Sr4SnSi2GeO12 (P1, triclinic) | PBEsol | v_L (polycrystal): 4.974 km s⁻¹ | shear sound speed (polycrystalline): 2.773 km s⁻¹ | θ_D from the mean sound velocity: 374.3 K
SrCaBr2 (R-3m, rhombohedral) | optB86b-vdW | DOS within ~0.2 eV of E_F: 0.608 states/eV per atom | average v_F: 3.316 10⁵ m/s